* non-crystalline In–Ga–Zn oxide with [In]:[Ga]:[Zn] = 3:1:2, In atom (bonded to 6 O; to 5 O without the defect; 2.59 Å from the defect) at interstitial H (charge -1; as a hydroxyl; nearest metals In at 2.6 Å, In at 2.7 Å, In at 3.0 Å, In at 3.0 Å and In at 3.1 Å): r2SCAN (remark: not checked against measurements; a learned potential made the glass; the structure isn't a minimum in HSE06; it may ionize in a larger cell; metals trap two of the electrons, and in HSE06 such forms are almost never as stable as charge +1; includes a lasting rearrangement of the glass; without the cell's charged background, about 0.2 eV higher per unit of positive charge; with the core hole its sign may differ) In 1s binding energy shift in the initial-state approximation, relative to the In mean in the pristine film 0.40 eV, ΔEB(In 1s, initial state) with respect to the same site in the defect-free cell 0.10 eV
* amorphous In-Ga oxide (In:Ga = 1:2), In atom (neighbours O at 2.12, 2.15, 2.19, 2.20 and 2.35 Å; H at 1.97 Å; nearest metal Ga at 3.02 Å; 1.97 Å from the defect) at an O vacancy holding two H (charge 0; as two H on metals; the missing O was bonded to 1 In and 2 Ga; nearest metals Ga at 1.9 Å, In at 2.4 Å, In at 3.1 Å, Ga at 3.3 Å and Ga at 3.4 Å): r2SCAN (remark: not checked against measurements; a learned potential made the glass; includes a lasting rearrangement of the glass; with the core hole its sign may differ) In 1s binding energy shift in the initial-state approximation, relative to the In mean in the pristine film -0.39 eV, ΔEB(In 1s, initial state) with respect to the same site in the defect-free cell 0.11 eV
* non-crystalline In–Ga–Zn oxide with [In]:[Ga]:[Zn] = 2:1:2, In atom (with a share of the trapped electrons; neighbours O at 2.15, 2.18 and 2.46 Å; nearest metal In at 2.81 Å; 2.0 Å from the defect) at an O vacancy (charge 0; the missing O was bonded to 2 In and 2 Zn; nearest metals In at 2.0 Å, In at 2.2 Å, Zn at 2.6 Å, Zn at 3.1 Å and In at 3.7 Å): r2SCAN (remark: not checked against measurements; a learned potential made the glass; it may ionize in a larger cell; with the core hole its sign may differ) In 1s binding energy shift in the initial-state approximation, relative to the In mean in the pristine film 0.20 eV, ΔEB(In 1s, initial state) with respect to the same site in the defect-free cell -0.07 eV
* non-crystalline In–Ga–Zn oxide with [In]:[Ga]:[Zn] = 2:1:1, In atom (bonded to 5 O; 3.94 Å from the defect) at interstitial H (charge -1; as a hydroxyl; nearest metals Zn at 2.4 Å, Ga at 2.9 Å, In at 2.9 Å, In at 2.9 Å and In at 3.0 Å): r2SCAN (remark: not checked against measurements; a learned potential made the glass; it may ionize in a larger cell; metals trap two of the electrons, and in HSE06 such forms are almost never as stable as charge +1; without the cell's charged background, about 0.2 eV higher per unit of positive charge; with the core hole its sign may differ) In 1s binding energy shift in the initial-state approximation, relative to the In mean in the pristine film 0.32 eV, ΔEB(In 1s, initial state) with respect to the same site in the defect-free cell 0.06 eV
* amorphous InGaZnO4, In atom (bonded to 6 O; 3.32 Å from the defect) at interstitial H (charge +1; as a hydroxyl; nearest metals In at 2.3 Å, Ga at 2.4 Å, In at 2.5 Å, Ga at 2.6 Å and Ga at 2.9 Å): r2SCAN (remark: not checked against measurements; a learned potential made the glass; without the cell's charged background, about 0.2 eV higher per unit of positive charge; with the core hole its sign may differ) In 1s binding energy shift in the initial-state approximation, relative to the In mean in the pristine film 0.10 eV, ΔEB(In 1s, initial state) with respect to the same site in the defect-free cell 0.06 eV
* non-crystalline In–Ga–Zn oxide with [In]:[Ga]:[Zn] = 1:3:6, In atom (with a share of the trapped electrons; neighbours O at 2.09, 2.29, 2.37 and 2.52 Å; nearest metal Zn at 2.97 Å; 1.81 Å from the defect) at an O vacancy (charge 0; the missing O was bonded to 2 In, 1 Ga and 1 Zn; nearest metals Zn at 1.8 Å, In at 1.8 Å, Ga at 2.3 Å, In at 2.6 Å and Zn at 3.3 Å): r2SCAN (remark: not checked against measurements; a learned potential made the glass; it may ionize in a larger cell; with the core hole its sign may differ) In 1s binding energy shift in the initial-state approximation, relative to the In mean in the pristine film 0.10 eV, ΔEB(In 1s, initial state) with respect to the same site in the defect-free cell -0.34 eV
* amorphous In2O3, In atom (bonded to 5 O; 3.13 Å from the defect) at an O vacancy (charge 0; the missing O was bonded to 3 In; nearest metals In at 1.9 Å, In at 2.4 Å, In at 3.1 Å, In at 3.7 Å and In at 3.8 Å): r2SCAN (remark: not checked against measurements; a learned potential made the glass; the structure isn't a minimum in HSE06; it may ionize in a larger cell; includes a lasting rearrangement of the glass; with the core hole its sign may differ) In 1s binding energy shift in the initial-state approximation, relative to the In mean in the pristine film -0.06 eV, ΔEB(In 1s, initial state) with respect to the same site in the defect-free cell -0.10 eV
* non-crystalline In–Ga–Zn oxide with [In]:[Ga]:[Zn] = 4:1:1, In atom (bonded to 5 O; to 4 O without the defect; 2.76 Å from the defect) at interstitial H (charge -1; as a hydroxyl; nearest metals In at 2.4 Å, In at 2.5 Å, In at 2.8 Å, In at 2.9 Å and In at 2.9 Å): r2SCAN (remark: not checked against measurements; a learned potential made the glass; it may ionize in a larger cell; metals trap two of the electrons, and in HSE06 such forms are almost never as stable as charge +1; includes a lasting rearrangement of the glass; without the cell's charged background, about 0.2 eV higher per unit of positive charge; with the core hole its sign may differ) In 1s binding energy shift in the initial-state approximation, relative to the In mean in the pristine film 0.37 eV, ΔEB(In 1s, initial state) with respect to the same site in the defect-free cell -0.33 eV
* amorphous indium gallium oxide with an atomic In:Ga ratio of 3:1, In atom (neighbours O at 2.15, 2.17, 2.17, 2.19, 2.19 and 2.23 Å; nearest metal In at 3.19 Å; 2.63 Å from the defect) at interstitial H (charge +1; as a hydroxyl; nearest metals In at 2.6 Å, In at 2.6 Å, Ga at 2.8 Å, In at 2.8 Å and In at 3.2 Å): r2SCAN (remark: not checked against measurements; a learned potential made the glass; includes a lasting rearrangement of the glass; without the cell's charged background, about 0.2 eV higher per unit of positive charge; with the core hole its sign may differ) In 1s binding energy shift in the initial-state approximation, relative to the In mean in the pristine film -0.16 eV, ΔEB(In 1s, initial state) with respect to the same site in the defect-free cell 0.21 eV
* amorphous indium zinc oxide with an atomic In:Zn ratio of 1:1, In atom (with a share of the trapped electrons; neighbours O at 2.06, 2.15 and 2.17 Å; nearest metal In at 2.78 Å; 2.25 Å from the defect) at interstitial H (charge -1; as a hydroxyl; nearest metals In at 2.3 Å, In at 2.7 Å, Zn at 2.8 Å, In at 2.8 Å and Zn at 3.0 Å): r2SCAN (remark: not checked against measurements; a learned potential made the glass; it may ionize in a larger cell; metals trap two of the electrons, and in HSE06 such forms are almost never as stable as charge +1; includes a lasting rearrangement of the glass; without the cell's charged background, about 0.2 eV higher per unit of positive charge; with the core hole its sign may differ) In 1s binding energy shift in the initial-state approximation, relative to the In mean in the pristine film 0.44 eV, ΔEB(In 1s, initial state) with respect to the same site in the defect-free cell 0.06 eV
* non-crystalline In–Ga–Zn oxide with [In]:[Ga]:[Zn] = 4:2:3, In atom (bonded to 4 O; to 5 O without the defect; 3.82 Å from the defect) at an O vacancy holding one H (charge -1; as H on metal; the missing O was bonded to 1 In, 1 Ga and 2 Zn; nearest metals Ga at 1.7 Å, Zn at 2.1 Å, In at 2.5 Å, Zn at 2.9 Å and Zn at 3.5 Å): r2SCAN (remark: not checked against measurements; a learned potential made the glass; it may ionize in a larger cell; metals trap two of the electrons, and in HSE06 such forms are almost never as stable as charge +1; without the cell's charged background, about 0.2 eV higher per unit of positive charge; with the core hole its sign may differ) In 1s binding energy shift in the initial-state approximation, relative to the In mean in the pristine film 0.07 eV, ΔEB(In 1s, initial state) with respect to the same site in the defect-free cell -0.04 eV
* amorphous indium zinc oxide with an atomic In:Zn ratio of 1:5, In atom (neighbours O at 2.11, 2.17, 2.23 and 2.30 Å; H at 1.74 Å; nearest metal Zn at 3.05 Å; 1.74 Å from the defect) at an O vacancy holding two H (charge 0; as two H on metals; the missing O was bonded to 3 In; nearest metals In at 2.0 Å, In at 2.3 Å, In at 2.8 Å, Zn at 3.5 Å and Zn at 3.6 Å): r2SCAN (remark: not checked against measurements; a learned potential made the glass; with the core hole its sign may differ) In 1s binding energy shift in the initial-state approximation, relative to the In mean in the pristine film 0.28 eV, ΔEB(In 1s, initial state) with respect to the same site in the defect-free cell 0.02 eV
* amorphous indium gallium oxide with an atomic In:Ga ratio of 1:1, In atom (bonded to 5 O; 3.34 Å from the defect) at interstitial H (charge -1; as H on metal; nearest metals Ga at 1.7 Å, In at 2.0 Å, Ga at 3.3 Å, In at 3.3 Å and In at 3.4 Å): r2SCAN (remark: not checked against measurements; a learned potential made the glass; usually not the lowest form at this charge; without the cell's charged background, about 0.2 eV higher per unit of positive charge; with the core hole its sign may differ) In 1s binding energy shift in the initial-state approximation, relative to the In mean in the pristine film 0.57 eV, ΔEB(In 1s, initial state) with respect to the same site in the defect-free cell -0.06 eV
* amorphous In-Ga-Zn oxide (In:Ga:Zn = 5:1:3), In atom (bonded to 6 O; 3.72 Å from the defect) at interstitial H (charge -1; as H on metal; nearest metals In at 1.8 Å, Ga at 2.0 Å, Ga at 2.6 Å, Zn at 2.8 Å and In at 3.4 Å): r2SCAN (remark: not checked against measurements; a learned potential made the glass; usually not the lowest form at this charge; without the cell's charged background, about 0.2 eV higher per unit of positive charge; with the core hole its sign may differ) In 1s binding energy shift in the initial-state approximation, relative to the In mean in the pristine film -0.19 eV, ΔEB(In 1s, initial state) with respect to the same site in the defect-free cell 0.03 eV
* amorphous indium zinc oxide with an atomic In:Zn ratio of 1:3, In atom (bonded to 5 O; 3.96 Å from the defect) at interstitial H (charge -1; as H on metal; nearest metals Zn at 1.6 Å, Zn at 1.9 Å, In at 2.7 Å, Zn at 2.9 Å and Zn at 2.9 Å): r2SCAN (remark: not checked against measurements; a learned potential made the glass; usually not the lowest form at this charge; includes a lasting rearrangement of the glass; without the cell's charged background, about 0.2 eV higher per unit of positive charge; with the core hole its sign may differ) In 1s binding energy shift in the initial-state approximation, relative to the In mean in the pristine film 0.49 eV, ΔEB(In 1s, initial state) with respect to the same site in the defect-free cell 0.06 eV
* non-crystalline In–Ga–Zn oxide with [In]:[Ga]:[Zn] = 5:1:6, In atom (bonded to 5 O; 3.08 Å from the defect) at interstitial H (charge -1; as H on metal; nearest metals Zn at 1.7 Å, Zn at 1.7 Å, Ga at 2.8 Å, Zn at 3.0 Å and In at 3.1 Å): r2SCAN (remark: not checked against measurements; a learned potential made the glass; usually not the lowest form at this charge; without the cell's charged background, about 0.2 eV higher per unit of positive charge; with the core hole its sign may differ) In 1s binding energy shift in the initial-state approximation, relative to the In mean in the pristine film -0.01 eV, ΔEB(In 1s, initial state) with respect to the same site in the defect-free cell -0.01 eV
* amorphous indium zinc oxide with an atomic In:Zn ratio of 5:1, In atom (bonded to 5 O; 2.72 Å from the defect) at interstitial H (charge -1; as H on metal; nearest metals In at 1.9 Å, In at 2.0 Å, In at 2.7 Å, In at 2.9 Å and In at 3.4 Å): r2SCAN (remark: not checked against measurements; a learned potential made the glass; usually not the lowest form at this charge; includes a lasting rearrangement of the glass; without the cell's charged background, about 0.2 eV higher per unit of positive charge; with the core hole its sign may differ) In 1s binding energy shift in the initial-state approximation, relative to the In mean in the pristine film 0.32 eV, ΔEB(In 1s, initial state) with respect to the same site in the defect-free cell 0.27 eV
* amorphous In-Ga-Zn oxide (In:Ga:Zn = 10:1:1), In atom (bonded to 6 O; 3.91 Å from the defect) at interstitial H (charge +1; as a hydroxyl; nearest metals In at 2.5 Å, In at 2.7 Å, Ga at 2.7 Å, In at 2.8 Å and In at 2.9 Å): r2SCAN (remark: not checked against measurements; a learned potential made the glass; includes a lasting rearrangement of the glass; without the cell's charged background, about 0.2 eV higher per unit of positive charge; with the core hole its sign may differ) In 1s binding energy shift in the initial-state approximation, relative to the In mean in the pristine film 0.03 eV, ΔEB(In 1s, initial state) with respect to the same site in the defect-free cell 0.05 eV
* non-crystalline In–Ga–Zn oxide with [In]:[Ga]:[Zn] = 2:1:3, In atom (bonded to 5 O; to 6 O without the defect; 2.51 Å from the defect) at an O vacancy holding one H (charge +1; as H on metal; the missing O was bonded to 1 In and 2 Zn; nearest metals Zn at 2.0 Å, Zn at 2.2 Å, In at 2.5 Å, Zn at 3.0 Å and In at 3.1 Å): r2SCAN (remark: not checked against measurements; a learned potential made the glass; without the cell's charged background, about 0.2 eV higher per unit of positive charge; with the core hole its sign may differ) In 1s binding energy shift in the initial-state approximation, relative to the In mean in the pristine film 0.21 eV, ΔEB(In 1s, initial state) with respect to the same site in the defect-free cell -0.07 eV
* amorphous indium zinc oxide with an atomic In:Zn ratio of 2:1, In atom (bonded to 4 O; 3.36 Å from the defect) at interstitial H (charge -1; as H on metal; nearest metals In at 1.9 Å, In at 1.9 Å, In at 3.0 Å, In at 3.1 Å and In at 3.4 Å): r2SCAN (remark: not checked against measurements; a learned potential made the glass; the structure isn't a minimum in HSE06; usually not the lowest form at this charge; without the cell's charged background, about 0.2 eV higher per unit of positive charge; with the core hole its sign may differ) In 1s binding energy shift in the initial-state approximation, relative to the In mean in the pristine film 0.32 eV, ΔEB(In 1s, initial state) with respect to the same site in the defect-free cell -0.07 eV
* amorphous indium zinc oxide with an atomic In:Zn ratio of 1:2, In atom (bonded to 6 O; 3.96 Å from the defect) at an O vacancy holding one H (charge -1; as H on metal; the missing O was bonded to 4 In; nearest metals In at 1.9 Å, In at 2.2 Å, In at 2.3 Å, In at 2.7 Å and Zn at 2.9 Å): r2SCAN (remark: not checked against measurements; a learned potential made the glass; it may ionize in a larger cell; metals trap two of the electrons, and in HSE06 such forms are almost never as stable as charge +1; without the cell's charged background, about 0.2 eV higher per unit of positive charge; with the core hole its sign may differ) In 1s binding energy shift in the initial-state approximation, relative to the In mean in the pristine film -0.43 eV, ΔEB(In 1s, initial state) with respect to the same site in the defect-free cell -0.10 eV